crystal & symmetry & case & functional & remark & result \\
\hline
YbZn2Sb2 & P-3m1 & electrons & r2SCAN with spin–orbit coupling & The undoped crystal's own electrons and holes change the coefficient by 10 μV/K or more up to 10²⁰ per cm³ at 300 K, up to 10²¹ at 600 K and up to 10²¹ at 900 K, and the second set's often at heavier doping and lower temperature too. Those values hang on the overlap, and on giving electrons and holes the same relaxation time. r2SCAN can close a real gap & Seebeck coefficient (1e+18 cm⁻³ doping, 600 K) -63 μV/K; Seebeck coefficient (1e+19 cm⁻³ doping, 600 K) -63 μV/K; Seebeck coefficient (1e+20 cm⁻³ doping, 600 K) -62 μV/K; Seebeck coefficient (1e+21 cm⁻³ doping, 600 K) -53 μV/K \\
In2MoO6 & P42/mnm & holes & r2SCAN with spin–orbit coupling & The undoped crystal's own electrons and holes change the coefficient by 10 μV/K or more up to 10¹⁸ per cm³ at 900 K, and the second set's often at heavier doping and lower temperature too. Those values hang on the gap, and on giving electrons and holes the same relaxation time. r2SCAN usually makes a gap too narrow. HSE06 gives these bands a gap of 2.32 eV & maximum power factor divided by relaxation time at 300 K 5.2 ×10¹⁰ W/(m K² s); maximum power factor divided by relaxation time at 600 K 14 ×10¹⁰ W/(m K² s); maximum power factor divided by relaxation time at 900 K 22 ×10¹⁰ W/(m K² s) \\
BaF$_6$Ti & R$\bar{3}$m & n-type conduction & r2SCAN with spin–orbit coupling & The electrons are so heavy that they may hop rather than move in bands, which the calculation assumes & maximum power factor divided by relaxation time at 300 K 7.7 ×10¹⁰ W/(m K² s); maximum power factor divided by relaxation time at 600 K 4.9 ×10¹⁰ W/(m K² s); maximum power factor divided by relaxation time at 900 K 3.3 ×10¹⁰ W/(m K² s) \\
beta-N$_4$Si$_3$ & - & n-type conduction & PBEsol on HSE06 bands & - & drift mobility μ$_d$ at T = 300 K 210 cm²/(V s); density-of-states-weighted mobility at 300 K 130 cm²/(V s); diffusion coefficient D at 300 K 5.4 cm²/s; momentum scattering time (300 K) 59 fs; relative contribution of the acoustic branches to electrical resistivity (nearest 5%) 30; conductivity effective mass m*$_c$ at T = 300 K 0.49 m_0 \\
CeK$_3$Se$_6$Y$_2$ & C2/m & for T = 300 K & r2SCAN+rVV10 & - & median mean free path of heat-carrying phonons 19 nm; v$_{median}$ of heat-carrying phonons 1.8 km s⁻¹; median relaxation time τ of the heat carriers 11 ps \\
K$_3$Rh(C$_2$O$_4$)$_2$Cl$_2$·4H$_2$O & C2/m & n-type conduction & r2SCAN with spin–orbit coupling & The electrons are so heavy that they may hop rather than move in bands, which the calculation assumes & Seebeck coefficient (1e+18 cm⁻³ doping, 900 K) -744 μV/K; Seebeck coefficient (1e+19 cm⁻³ doping, 900 K) -546 μV/K; Seebeck coefficient (1e+20 cm⁻³ doping, 900 K) -346 μV/K; Seebeck coefficient (1e+21 cm⁻³ doping, 900 K) -131 μV/K \\
O$_8$Sn$_3$Sr$_2$ & P6$_3$mc & - & DFT-r2SCAN & signs depend on the cell's orientation & ionic contribution to the electro-optic coefficient r$_{33}$ 1.10 pm/V; ionic contribution to the electro-optic coefficient r$_{51}$ -0.15 pm/V; ionic contribution to the electro-optic coefficient r$_{13}$ -0.06 pm/V \\
Pt3In2 & P63/mmc & electrons & r2SCAN with spin–orbit coupling & The undoped crystal's own electrons and holes change the coefficient by 10 μV/K or more up to 10²¹ per cm³ at 300 K, up to 10²¹ at 600 K and up to 10²¹ at 900 K, and the second set's often at heavier doping and lower temperature too. Those values, of which some even have their sign reversed, hang on the overlap, and on giving electrons and holes the same relaxation time & maximum power factor divided by relaxation time at 300 K 4.6 ×10¹⁰ W/(m K² s); maximum power factor divided by relaxation time at 600 K 9.7 ×10¹⁰ W/(m K² s); maximum power factor divided by relaxation time at 900 K 12 ×10¹⁰ W/(m K² s) \\
YSc(BO3)2 & R-3 & at 600 K & DFT-r2SCAN & - & median mean free path of heat-carrying phonons 14 nm; v$_{median}$ of heat-carrying phonons 3.8 km s⁻¹; median relaxation time τ of the heat carriers 3.3 ps \\
MgVO(AsO4) & P212121 & at 600 K & DFT-r2SCAN & - & phononic part of the thermal conductivity 1.3 W/(m K); lattice thermal conductivity without isotope scattering 1.3 W/(m K); lattice thermal conductivity of a polycrystal with 100 nm grains 1.2 W/(m K); lattice component of thermal diffusivity 0.43 mm²/s; C$_V$ 2.96 MJ/(m³ K); specific-heat-weighted anharmonic phonon linewidth in percent of frequency 7.9 \\
Ba2SrFe2O6 & I4/mmm & at 600 K & r2SCAN+U & - & a-axis phonon thermal conductivity κ$_{ph}$ 3.3 W/(m K); κ$_L$ along b 3.3 W/(m K); lattice part of the thermal conductivity along c 2.0 W/(m K) \\
Ca2CdAs2 & Cmc21 & - & HSE06 with spin–orbit coupling & - & intrinsic σ/τ along the a axis at 900 K 0.00034 ×10¹⁸ per Ω m s; conductivity-to-relaxation-time ratio (undoped, b direction, 900 K) 0.00020 ×10¹⁸ per Ω m s; intrinsic electrical conductivity in the c direction divided by the relaxation time at 900 K 0.00020 ×10¹⁸ per Ω m s \\
BaCoO2 & P3121 & at 300 K & r2SCAN+U & - & intragranular κ$_{lat}$ along the a axis (grain size 100 nm) 1.7 W/(m K); lattice thermal conductivity κ$_L$ of an individual 100 nm crystallite along the b axis 1.7 W/(m K); lattice contribution to the thermal conductivity along c within one grain of size 100 nm 2.1 W/(m K) \\
BeB2C2 & Pmmn & - & DFT-r2SCAN & - & root-mean-square displacement of beryllium atoms along a at 298 K 0.080 Å; root mean square displacement (RMSD) of Be along the crystallographic b axis at 298 K 0.069 Å; square root of the c-axis mean-square displacement (MSD) of Be at 298 K 0.080 Å; root-mean-square displacement of boron atoms along a at 298 K 0.052 Å; root mean square displacement (RMSD) of B along the crystallographic b axis at 298 K 0.072 Å; square root of the c-axis mean-square displacement (MSD) of B at 298 K 0.052 Å \\
SrMg2P2 & P-3m1 & - & DFT-r2SCAN & - & average on-site IFC (Sr) 76 N/m; average on-site IFC (Mg) 95 N/m; average on-site IFC (P) 118 N/m \\
AgLaS$_3$Sr & Pnma & - & r2SCAN+rVV10 & - & root-mean-square displacement of silver atoms along a at 298 K 0.106 Å; root mean square displacement (RMSD) of Ag along the crystallographic b axis at 298 K 0.118 Å; square root of the c-axis mean-square displacement (MSD) of Ag at 298 K 0.123 Å; root-mean-square displacement of strontium atoms along a at 298 K 0.127 Å; root mean square displacement (RMSD) of Sr along the crystallographic b axis at 298 K 0.097 Å; square root of the c-axis mean-square displacement (MSD) of Sr at 298 K 0.101 Å \\